Simulation summary

When Ga3B2P3Sb2(11-20) (space group #160) (t_film = 3.8 Å) is calculated with vdW-DF2, the electron affinity χ is 4.23 eV.
When Co3Pt2Pd2Ni (space group #115) is calculated with r2SCAN+rVV10, the mean density of states in a window of roughly ±0.4 eV centred on E_F is 0.876 states/eV per atom, the spin polarization near E_F is -67.88 % and the highest spin moment of any atom is 2.231 μ_B.
When the (100) surface of TiRuSi (space group Pnma) (9.0 Å film) is calculated with DFT (PBEsol), the surface energy σ is 2.82 J m⁻².
When VNi2Ge(0 1 0) (space group #11) (t_film = 5.7 Å) is calculated with DFT (PBEsol), the WF is 4.72 eV.